First-principles data

Sc2GaN3 (P-3m1, #164) / SevenNet-l3i5 (machine-learned potential) / bulk modulus B 191 GPa
4H-silicon carbide (P6_3mc, #186), input structure: variant 1 in space group P63mc / vdW-DF-cx / bulk modulus B 218 GPa [observed: bulk modulus 220 GPa (4H, 300 K, adiabatic, from measured elastic constants)]
Ga3As2Sb (P3m1, #156), in the In3As2Sb lattice / DFT-PBEsol / bulk modulus B 19 GPa
GaTaC2 (P3m1, #156) / PET-OMAD-S (machine-learned potential) / bulk modulus B 160 GPa